Computed values

With PBEsol, we obtain for Al0.67Sc0.33N (wurtzite), Zn content 8.33% and Ti content 8.33% of cation sites (stress-free, Al24Sc16Ti4Zn4N48 SQS supercell, one configuration, monodomain) (remark: the same calculation in r2SCAN+rVV10 missed its lab check; uncertain, as one strain is very soft) a piezoelectric coefficient d31 of -27.5 pm/V and a piezoelectric coefficient d15 of -2.1 pm/V.
With PBEsol ΔSCF on r²SCAN+rVV10 geometries, we obtain for a C atom (bonded to 3 H and C) of intact adsorbed acetic acid on clean m-HfO2(001) (adsorption density 0.95 nm⁻²) (remark: its lab check passed, but had no case like this; the surface is metastable, as it has a lower form; at best metastable, as a reacted form is lower; a bond of the surface opens) a C 1s BE (vs. E_vac of the adsorbate-free surface, one-point calibration to experiment) of 290.46 eV.
With r²SCAN, we obtain for elemental ruthenium (space group P63/mmc, hexagonal) (shear plane (10-10), shear direction [-12-10], remaining stresses zero) a minimum acoustic wave modulus ρv_min² (10.5% shear strain) of 119.2 GPa.
Calculations on NH3 adsorbed on a full inhibitor layer of (dimethylamino)trimethylsilane (bound by SiMe3(NMe2) + H* → SiC3H9* + C2H7N; 2.8 per nm²) on amorphous SiO2 film surface with an areal OH density of 4.1/nm² (supercell area of 1.45 nm²) with r²SCAN+rVV10 (remark: one patch of a glass that a learned potential made; the slab has a lower form) yield an adsorption-induced change in cell dipole moment, positive with the positive end outward of -0.10 e Å, an adsorption-energy ZPE correction of 0.07 eV and a ΔS_ads (harmonic, 250 °C, 1 bar) of -122 J/(mol K).
With ωB97M-V//ωB97X-D3(BJ), we obtain for gaseous SnH(C2H4) (name: (ethylene)hydridotin) (remark: not checked against measurements) an adiabatic ionisation energy of 6.56 eV.
With r²SCAN, we obtain for amorphous In-Ga-Zn oxide (In:Ga:Zn = 2:2:1) (defect-free) (remark: such values missed their lab check; a learned potential made the glass) a mean absolute C_Q(¹⁷O), avg. of 8 quenched samples of 3.97 MHz, a mean ¹⁷O QCC magnitude (C_Q, lowest of 8 quenched configurations) of 3.70 MHz, a ¹⁷O ⟨abs(C_Q)⟩ (max over 8 quenched cells) of 4.12 MHz, a scatter (1σ) of the mean size of the quadrupole coupling C_Q of ¹⁷O (over 8 quenched samples) of 0.15 MHz, a mean size of the quadrupole coupling C_Q of ⁶⁷Zn (mean over 8 quenched samples) of 20.3 MHz and a mean size of the quadrupole coupling C_Q of ⁶⁷Zn (lowest of 8 quenched samples) of 17.0 MHz.
With RPBE ΔSCF on r²SCAN+rVV10 geometries, we obtain for an O atom (in OS; bonded to S, and to Si of the surface) of reacted SOCl2 (split into OS (on Co and Si) and 2 × Cl (on Co and Si)) on adsorbate-free CoSi2(111) cut to expose an intact Si-Co-Si sandwich layer (adsorption density 0.91 nm⁻²) (remark: not checked against measurements; other products may be lower) a ΔBE(O 1s) vs. O bonded to S in SOCl2(g) (adsorbate-free surface work function Φ added) of -3.14 eV.
Calculations on the decomposition of surface-bound CH3C(CH2)NH2 to surface-bound CH3C(CH)NH2 and hydrogen adatom on Co(0001) with rev-vdW-DF2 (remark: this method missed its lab check) yield an energy barrier for the surface reaction from the adsorbed initial state of 0.40 eV and a saddle-point energy with respect to the gaseous reactant of -1.13 eV.